* amorphous Al2O3/PtRu interface: r²SCAN (remark: a learned potential made the glass) workfunction of the detached gate metal 5.00 eV, unrelaxed work of adhesion 1.44 J m-2
* Hf3Ga on amorphous Al2O3: r²SCAN (remark: a learned potential made the glass) workfunction of the detached gate metal 3.62 eV, unrelaxed work of adhesion 2.74 J m-2
* W3Ir on amorphous Al2O3: r²SCAN (remark: a learned potential made the glass) workfunction of the detached gate metal 4.51 eV, unrelaxed work of adhesion 2.55 J m-2
* Ru on amorphous Al2O3: r²SCAN (remark: a learned potential made the glass) workfunction of the detached gate metal 4.49 eV, unrelaxed work of adhesion 1.60 J m-2
* Ca3Ba on amorphous HfSiO4: r²SCAN (remark: a learned potential made the glass) workfunction of the detached gate metal 2.56 eV
* Hf3Si on amorphous HfSiO4: r²SCAN (remark: a learned potential made the glass) workfunction of the detached gate metal 3.44 eV, unrelaxed work of adhesion 2.50 J m-2
* Zn3Mo on amorphous Al2O3: r²SCAN (remark: a learned potential made the glass) workfunction of the detached gate metal 4.13 eV, unrelaxed work of adhesion 0.910 J m-2
* GaV on amorphous Al2O3: r²SCAN (remark: a learned potential made the glass) workfunction of the detached gate metal 4.42 eV, unrelaxed work of adhesion 0.689 J m-2
* amorphous HfO2/AlPb interface: r²SCAN (remark: a learned potential made the glass) workfunction of the detached gate metal 4.04 eV, unrelaxed work of adhesion 1.16 J m-2
* amorphous HfO2/RuW interface: r²SCAN (remark: a learned potential made the glass) workfunction of the detached gate metal 4.33 eV, unrelaxed work of adhesion 2.35 J m-2
* amorphous Al2O3/VZn interface: r²SCAN (remark: a learned potential made the glass) workfunction of the detached gate metal 3.99 eV, unrelaxed work of adhesion 1.12 J m-2
* amorphous Al2O3/TaTc interface: r²SCAN (remark: a learned potential made the glass) workfunction of the detached gate metal 4.13 eV, unrelaxed work of adhesion 2.68 J m-2
* amorphous ZrO2/Mo3In interface: r²SCAN (remark: a learned potential made the glass) workfunction of the detached gate metal 4.10 eV, unrelaxed work of adhesion 1.13 J m-2
* Nb3Ba on amorphous HfO2: r²SCAN (remark: a learned potential made the glass) workfunction of the detached gate metal 2.39 eV, unrelaxed work of adhesion 2.13 J m-2
* amorphous Al2O3/Pb3Zr interface: r²SCAN (remark: a learned potential made the glass) workfunction of the detached gate metal 3.88 eV, unrelaxed work of adhesion 0.447 J m-2
* amorphous ZrO2/PdZr interface: r²SCAN (remark: a learned potential made the glass) workfunction of the detached gate metal 3.58 eV, unrelaxed work of adhesion 3.65 J m-2
* amorphous HfO2/TiTl interface: r²SCAN (remark: a learned potential made the glass) workfunction of the detached gate metal 3.60 eV, unrelaxed work of adhesion 1.25 J m-2
* amorphous HfO2/MgPt interface: r²SCAN (remark: a learned potential made the glass) workfunction of the detached gate metal 3.52 eV, unrelaxed work of adhesion 2.29 J m-2
* V3Pd on amorphous HfO2: r²SCAN (remark: a learned potential made the glass) workfunction of the detached gate metal 3.92 eV, unrelaxed work of adhesion 2.75 J m-2
* Al3Nb on amorphous ZrO2: r²SCAN (remark: a learned potential made the glass) workfunction of the detached gate metal 4.20 eV, unrelaxed work of adhesion 1.96 J m-2
* amorphous ZrO2/Cr3Ru interface: r²SCAN (remark: a learned potential made the glass) workfunction of the detached gate metal 4.15 eV, unrelaxed work of adhesion 3.04 J m-2
* amorphous HfO2/RhTi interface: r²SCAN (remark: a learned potential made the glass) workfunction of the detached gate metal 3.69 eV, unrelaxed work of adhesion 3.00 J m-2
* Ti3Bi on amorphous ZrO2: r²SCAN (remark: a learned potential made the glass) workfunction of the detached gate metal 3.48 eV, unrelaxed work of adhesion 2.11 J m-2
* amorphous ZrO2/LuV interface: r²SCAN (remark: a learned potential made the glass) workfunction of the detached gate metal 3.22 eV, unrelaxed work of adhesion 4.14 J m-2